First-principles data

* SrCoSeO6 in P312: SOGGA N(E) within ~0.4 eV of E$_{F}$ 0.406 states/eV per atom, electron spin polarization in an energy window around E$_{F}$ -70.37 %, largest local spin magnetic moment μ$_{spin}$ 0.673 Bohr magnetons
* VWMoRu in F$\bar{4}$3m, Hf$_{V}$ center, 1 in 8: DFT (r2SCAN) a 6.186 Å, doped-site bond distance d$_{avg}$, averaged over the 8 nearest neighbours 2.729 Å, volumetric strain based on volume per atom 1.439 %
* SnSSe in P6$_{3}$mc, Sb$_{S}$ center, 1 in 8: DFT (LDA) (remark: doubtful: it relaxed to a cell whose proportions differ from the given one's by over 8%) substitution energy 1.6 eV
* CuAlCl4 in Pna21, S substituting for Cl (site 1 of 4), 1 in 16: DFT (r2SCAN) a 12.86 Å, b-axis lattice constant 7.656 Å, c lattice constant 6.068 Å, doped-site bond distance d$_{avg}$, averaged over the 2 nearest neighbours 2.155 Å, volumetric strain based on volume per atom 1.013 %